Simulation summary

zircon (ZrSiO4), vacancy-F pair (VO–FO), charge 0, spin 1/2, about Cs symmetry, nucleus: O with 1 Si at 1.63 Å and 2 Zr at 2.14 to 2.29 Å, 5.11 Å from the atom with the most spin by HSE06 (remark: this charge is never the stable one) → oxygen-17 hyperfine interaction tensor eigenvalue closest to zero -8.06 MHz, intermediate-magnitude principal value of the ¹⁷O hyperfine tensor -8.07 MHz, oxygen-17 hyperfine interaction tensor eigenvalue farthest from zero -11.2 MHz, core-polarization contribution to the ¹⁷O isotropic hyperfine coupling constant 0.63 MHz
β-Ga2O3 (space group C2/m), Zn on Ga's site next to interstitial H, charge +1, spin 1/2, on the Ga site with 4 O at a mean 1.84 Å, about C1 symmetry, nucleus: O with 3 Ga at 1.86 to 2.01 Å, 2.43 Å from the atom with the most spin by HSE06 → oxygen-17 hyperfine interaction tensor eigenvalue closest to zero -12.4 MHz, intermediate-magnitude principal value of the ¹⁷O hyperfine tensor -12.5 MHz, oxygen-17 hyperfine interaction tensor eigenvalue farthest from zero -116 MHz, core-polarization contribution to the ¹⁷O isotropic hyperfine coupling constant 29.4 MHz
α-aluminium oxide (space group R-3c, #167), vacancy-Ga pair (VAl–GaAl), charge 0, spin 3/2, about C1 symmetry, nucleus: O with 2 Al at 1.87 to 1.93 Å and 1 Ga at 2.03 Å, with the most spin by HSE06 (remark: a state with opposed spins is lower; the ground state is unsure) → oxygen-17 hyperfine interaction tensor eigenvalue closest to zero 24.2 MHz, intermediate-magnitude principal value of the ¹⁷O hyperfine tensor 24.8 MHz, oxygen-17 hyperfine interaction tensor eigenvalue farthest from zero -96.9 MHz, core-polarization contribution to the ¹⁷O isotropic hyperfine coupling constant 34.1 MHz
low quartz (silicon dioxide), Li-B pair (Li_i–B_Si), charge -1, spin 1/2, about C1 symmetry, nucleus: O with 2 Si at 1.60 to 1.75 Å and 1 Li at 2.09 Å, 1.75 Å from the atom with the most spin by HSE06 (remark: this charge is never the stable one) → oxygen-17 hyperfine interaction tensor eigenvalue closest to zero -188 MHz, intermediate-magnitude principal value of the ¹⁷O hyperfine tensor -190 MHz, oxygen-17 hyperfine interaction tensor eigenvalue farthest from zero -232 MHz, core-polarization contribution to the ¹⁷O isotropic hyperfine coupling constant 7.97 MHz
monoclinic hafnium dioxide (space group P2_1/c, #14), Zr-Si pair (ZrHf–SiHf), charge -1, spin 1/2, about C1 symmetry, nucleus: O with 1 Si at 1.67 Å and 2 Hf at 2.10 to 2.18 Å, 1.67 Å from the atom with the most spin by HSE06 → oxygen-17 hyperfine interaction tensor eigenvalue closest to zero -39.5 MHz, intermediate-magnitude principal value of the ¹⁷O hyperfine tensor -40.3 MHz, oxygen-17 hyperfine interaction tensor eigenvalue farthest from zero -67.2 MHz, core-polarization contribution to the ¹⁷O isotropic hyperfine coupling constant 6.49 MHz
tetragonal rutile stannic oxide, Ru atom occupying a Sn lattice site (RuSn), charge 0, spin 1, about D2h symmetry, nucleus: O with 1 Ru at 1.99 Å and 2 Sn at 2.10 Å, 1.99 Å from the atom with the most spin, mean of 2 alike by HSE06 → oxygen-17 hyperfine interaction tensor eigenvalue closest to zero 1.14 MHz, intermediate-magnitude principal value of the ¹⁷O hyperfine tensor 6.84 MHz, oxygen-17 hyperfine interaction tensor eigenvalue farthest from zero -10.6 MHz, core-polarization contribution to the ¹⁷O isotropic hyperfine coupling constant 4.93 MHz
rutile germanium oxide, Ga-Al pair (GaGe–AlGe), charge 0, spin 1, about Cs symmetry, nucleus: O with 2 Ge at 1.97 to 2.01 Å and 1 Ga at 2.06 Å, 3.0 Å from the atom with the most spin by HSE06 → oxygen-17 hyperfine interaction tensor eigenvalue closest to zero 35.1 MHz, intermediate-magnitude principal value of the ¹⁷O hyperfine tensor 36.0 MHz, oxygen-17 hyperfine interaction tensor eigenvalue farthest from zero -153 MHz, core-polarization contribution to the ¹⁷O isotropic hyperfine coupling constant 53.9 MHz
wurtzite ZnO (space group P63mc), Ag on Zn's site next to N on O's site, charge +2, spin 1, about Cs symmetry, nucleus: O with 1 N at 1.26 Å and 2 Zn at 2.11 Å, 1.26 Å from the atom with the most spin by HSE06 → oxygen-17 hyperfine interaction tensor eigenvalue closest to zero 21.4 MHz, intermediate-magnitude principal value of the ¹⁷O hyperfine tensor -39.6 MHz, oxygen-17 hyperfine interaction tensor eigenvalue farthest from zero -53.9 MHz, core-polarization contribution to the ¹⁷O isotropic hyperfine coupling constant 36.6 MHz
A-type lanthanum(III) oxide, vacancy-Zr pair (VO–ZrLa), charge -2, spin 3/2, on the O site with 4 La at a mean 2.39 Å, about C3v symmetry, nucleus: O with 4 La at 2.35 to 2.43 Å, 2.39 Å from the atom with the most spin, mean of 6 alike by HSE06 → oxygen-17 hyperfine interaction tensor eigenvalue closest to zero -0.24 MHz, intermediate-magnitude principal value of the ¹⁷O hyperfine tensor 0.53 MHz, oxygen-17 hyperfine interaction tensor eigenvalue farthest from zero -1.77 MHz, core-polarization contribution to the ¹⁷O isotropic hyperfine coupling constant 0.57 MHz
monoclinic zirconium oxide (space group P2_1/c, #14), vanadium atom occupying a Zr lattice site, charge +2, spin 1/2, about C1 symmetry, nucleus: O with 3 Zr at 2.05 to 2.16 Å, 2.61 Å from the atom with the most spin by HSE06 (remark: a lower, rearranged state exists) → oxygen-17 hyperfine interaction tensor eigenvalue closest to zero 1.11 MHz, intermediate-magnitude principal value of the ¹⁷O hyperfine tensor 1.46 MHz, oxygen-17 hyperfine interaction tensor eigenvalue farthest from zero -39.7 MHz, core-polarization contribution to the ¹⁷O isotropic hyperfine coupling constant 11.5 MHz
ordered Hf0.5Zr0.5O2 (space group Pc, #7), W-Si pair (WHf–SiHf), polar orthorhombic phase, Hf and Zr in alternate (001) planes, charge 0, spin 1, about C1 symmetry, nucleus: O with 1 W at 1.97 Å and 2 Zr at 2.01 to 2.11 Å, 1.97 Å from the atom with the most spin by HSE06 → oxygen-17 hyperfine interaction tensor eigenvalue closest to zero 2.56 MHz, intermediate-magnitude principal value of the ¹⁷O hyperfine tensor -3.70 MHz, oxygen-17 hyperfine interaction tensor eigenvalue farthest from zero 7.35 MHz, core-polarization contribution to the ¹⁷O isotropic hyperfine coupling constant 1.88 MHz
h-boron nitride, O-Mg pair (ON–MgB), at the measured lattice, charge +1, spin 1/2, about Cs symmetry, nucleus: O with 2 B at 1.41 Å and 1 Mg at 1.95 Å, part of the defect, 2.78 Å from the atom with the most spin by HSE06 → oxygen-17 hyperfine interaction tensor eigenvalue closest to zero 4.86 MHz, intermediate-magnitude principal value of the ¹⁷O hyperfine tensor 5.30 MHz, oxygen-17 hyperfine interaction tensor eigenvalue farthest from zero 5.92 MHz, core-polarization contribution to the ¹⁷O isotropic hyperfine coupling constant 0.03 MHz
MgO (magnesia), Ga-F pair (GaMg–FO), charge +1, spin 1/2, about C4v symmetry, nucleus: O with 6 Mg at 2.07 to 2.11 Å, 4.66 Å from the atom with the most spin, mean of 4 alike by HSE06 (remark: this charge is never the stable one) → oxygen-17 hyperfine interaction tensor eigenvalue closest to zero -3.60 MHz, intermediate-magnitude principal value of the ¹⁷O hyperfine tensor -3.61 MHz, oxygen-17 hyperfine interaction tensor eigenvalue farthest from zero -4.65 MHz, core-polarization contribution to the ¹⁷O isotropic hyperfine coupling constant 0.15 MHz
cubic Y2O3 (space group Ia-3), N on O's site next to interstitial H, charge +1, spin 1/2, about C1 symmetry, nucleus: O with 4 Y at 2.19 to 2.31 Å, 4.55 Å from the atom with the most spin by HSE06 (remark: this charge is never the stable one) → oxygen-17 hyperfine interaction tensor eigenvalue closest to zero -0.01 MHz, intermediate-magnitude principal value of the ¹⁷O hyperfine tensor 0.04 MHz, oxygen-17 hyperfine interaction tensor eigenvalue farthest from zero -12.9 MHz, core-polarization contribution to the ¹⁷O isotropic hyperfine coupling constant 3.66 MHz
HfSiO4 (hafnium orthosilicate) (space group I4_1/amd, #141), vacancy-P pair (VHf–PSi), charge 0, spin 1/2, about C1 symmetry, nucleus: O with 1 Si at 1.61 Å and 2 Hf at 2.12 to 2.28 Å, 2.75 Å from the atom with the most spin by HSE06 (remark: this charge is never the stable one) → oxygen-17 hyperfine interaction tensor eigenvalue closest to zero 2.89 MHz, intermediate-magnitude principal value of the ¹⁷O hyperfine tensor 3.06 MHz, oxygen-17 hyperfine interaction tensor eigenvalue farthest from zero -9.20 MHz, core-polarization contribution to the ¹⁷O isotropic hyperfine coupling constant 3.12 MHz
InGaZnO4 (IGZO) (space group P2/m, #10), W-Mg pair (WIn–MgZn), Ga and Zn ordered in rows, charge +2, spin 1/2, on the In site with 6 O at a mean 2.19 Å, about C1 symmetry, nucleus: O with 1 W at 2.01 Å, 1 Zn at 2.06 Å and 2 In at 2.22 to 2.24 Å, 2.01 Å from the atom with the most spin, the higher in isotropic coupling's size of 2 such by HSE06 (remark: sensitive to the k-mesh) → oxygen-17 hyperfine interaction tensor eigenvalue closest to zero 1.00 MHz, intermediate-magnitude principal value of the ¹⁷O hyperfine tensor 1.54 MHz, oxygen-17 hyperfine interaction tensor eigenvalue farthest from zero -14.5 MHz, core-polarization contribution to the ¹⁷O isotropic hyperfine coupling constant 2.18 MHz
c-indium sesquioxide, F-Mg pair (F_i–Mg_In), charge -1, spin 1/2, on the In site with 6 O at a mean 2.18 Å, about C1 symmetry, nucleus: O with 3 In at 2.12 to 2.18 Å and 1 Mg at 2.19 Å, 2.61 Å from the atom with the most spin by HSE06 (remark: a lower, rearranged state exists) → oxygen-17 hyperfine interaction tensor eigenvalue closest to zero -6.47 MHz, intermediate-magnitude principal value of the ¹⁷O hyperfine tensor -6.54 MHz, oxygen-17 hyperfine interaction tensor eigenvalue farthest from zero -41.1 MHz, core-polarization contribution to the ¹⁷O isotropic hyperfine coupling constant 9.71 MHz
tetragonal strontium titanium oxide, vanadium atom occupying a Ti lattice site, charge -1, spin 1, about C1 symmetry, nucleus: O with 1 Ti at 1.85 Å, 1 V at 2.02 Å and 3 Sr at 2.64 to 2.76 Å, 2.02 Å from the atom with the most spin by HSE06 (remark: some of the distortion may be the host's own) → oxygen-17 hyperfine interaction tensor eigenvalue closest to zero 3.33 MHz, intermediate-magnitude principal value of the ¹⁷O hyperfine tensor 3.52 MHz, oxygen-17 hyperfine interaction tensor eigenvalue farthest from zero 5.00 MHz, core-polarization contribution to the ¹⁷O isotropic hyperfine coupling constant 0.17 MHz
rutile titania (space group P4_2/mnm, #136), Mg-F pair (MgTi–FO), charge 0, spin 1/2, about C1 symmetry, nucleus: O with 1 Mg at 2.06 Å and 2 Ti at 2.06 to 2.11 Å, with the most spin by HSE06 (remark: this charge is never the stable one) → oxygen-17 hyperfine interaction tensor eigenvalue closest to zero 80.3 MHz, intermediate-magnitude principal value of the ¹⁷O hyperfine tensor 81.7 MHz, oxygen-17 hyperfine interaction tensor eigenvalue farthest from zero -309 MHz, core-polarization contribution to the ¹⁷O isotropic hyperfine coupling constant 111 MHz
GaP (gallium(III) phosphide), Te-O pair (TeP–OP), charge +1, spin 1/2, about C1 symmetry, nucleus: O with 3 Ga at 1.95 to 2.02 Å, part of the defect, 2.93 Å from the atom with the most spin by HSE06 (remark: this charge is never the stable one) → oxygen-17 hyperfine interaction tensor eigenvalue closest to zero -174 MHz, intermediate-magnitude principal value of the ¹⁷O hyperfine tensor -174 MHz, oxygen-17 hyperfine interaction tensor eigenvalue farthest from zero -194 MHz, core-polarization contribution to the ¹⁷O isotropic hyperfine coupling constant 0.92 MHz
sinoite (disilicon dinitride oxide), O-Al pair (ON–AlSi), charge -1, spin 1/2, about C1 symmetry, nucleus: O with 1 Si at 1.59 Å and 1 Al at 1.74 Å, part of the defect, 2.73 Å from the atom with the most spin by HSE06 (remark: this charge is never the stable one) → oxygen-17 hyperfine interaction tensor eigenvalue closest to zero 0.00 MHz, intermediate-magnitude principal value of the ¹⁷O hyperfine tensor 0.49 MHz, oxygen-17 hyperfine interaction tensor eigenvalue farthest from zero 0.53 MHz, core-polarization contribution to the ¹⁷O isotropic hyperfine coupling constant -0.03 MHz